4H-SiC [P63mc], interstitial Si, 4H polytype, charge +3, spin 1/2, about C3v symmetry, nucleus: C with 5 Si at 1.83 to 2.06 Å, 1.83 Å from the atom with the most spin, mean of 3 alike by r²SCAN on HSE06 geometries (remark: this charge is never the stable one; in a test radical the isotropic part was over 25% off the all-electron value) → A<sub>iso</sub>(¹³C) 19.0 MHz, dipolar part of the ¹³C hyperfine interaction, (A∥ − A<sub>iso</sub>)/2 4.08 MHz